DFT results

| compound | system | theory | remark | result |
|---|---|---|---|---|
| borosilicate glass (BSG) with 4 B atoms per 15 Si atoms (Si30B8O72 cell) | one NH3 molecule, at one cell's bottleneck, in a ring of 7 Si, 1 B and 8 O atoms, centred 2.19 Å from the nearest atom of the undisturbed glass, closest contact H to O 2.04 Å, at the transition state | r2SCAN+rVV10 | the glass is a bond-switching model; a lower path may be missing | QTAIM charge of the molecule 0.05 e; greatest distance between bonded atoms of the molecule 1.017 angstrom; maximum atomic displacement of the glass 0.51 angstrom; glass deformation energy E_def 1.15 eV |
| InAlP2 (space group P-4m2) with 12.5% of the Al atoms replaced by Zn (1.4×10²¹ cm⁻³) | ordered alloy phase, periodic dopants in the neutral charge state, undoped r2SCAN lattice vectors, spin-orbit effects omitted | TASK on r2SCAN geometries | not checked against measurements | EF depth below EV (undoped host in the RBA, same hole density p) 0.307 eV; N(EF) of the undoped host with rigid bands at the same hole concentration 9e+21 per eV per cm³ |
| amorphous In-Ga-Zn-O (In:Ga:Zn = 1:3:2) | O atom (bonded to 1 In and 2 Ga; 3.20 Å from the defect) at an O vacancy (charge 0; the missing O was bonded to 2 In and 2 Zn; nearest metals Zn at 1.4 Å, In at 1.8 Å, Zn at 2.3 Å, In at 3.1 Å and Zn at 3.2 Å) | r2SCAN | such values missed their lab check; a learned potential made the glass | C_Q (e²qQ/h) of ¹⁷O 4.49 MHz; asymmetry parameter of the nuclear quadrupole interaction 0.46 |
| amorphous Si3N4 with 4.3 NH2 and 4.3 NH per nm² | etch step (*N)SiF3 + HF(g) + HF(g) → *NH + HF(g) + SiF4(g) (HF breaking the last Si-N back bond, with a second HF as the proton's relay; once the site has reacted with 2 HF), at the Si that starts bonded to F at 1.57, F at 1.58, F at 1.59 and N at 1.68 Å, whose 1.68 Å bond breaks, 1.16 nm² cell | HSE06-D3(BJ)//r2SCAN+rVV10 | one patch of a glass that a learned potential made; one site of one small amorphous model; the reference surface relaxed to a lower form; the saddle covers only a later part of the step; the surface is metastable, as it has a lower form | computed electronic band gap of the thin slab in the transition structure, with surface states included 4.96 eV |